Calculated properties

Compound  Case  Functional  Remark  Al-H bond length in the transition state (breaking bond) [Å]  Transition-state imaginary-mode wavenumber with immobile slab atoms, sign dropped [cm⁻¹]  net adsorbate charge at the transition state from Bader analysis [e]  Zero-point energy contribution to the forward activation barrier [eV]
the reaction AlH(CH3)2Cl* → Al(CH3)2Cl* + H* on Al-terminated Ni2Al3(10-11)  -  rev-vdW-DF2  -  2.74  338  -1.30  -0.08
reaction AlH3(N(CH3)3)* → AlH2(N(CH3)3)* + H* on Al-terminated γ-TiAl(110) precovered with 8.8 CH3 per nm²  simulation cell of 1.37 nm² in the surface plane  rev-vdW-DF2  the surface itself rearranges; counts from the reactant's rearranged layer; the search may have missed a lower arrangement of the layer; may include a further rebuilding of the surface; the layer is metastable  2.71  245  -1.27  -0.05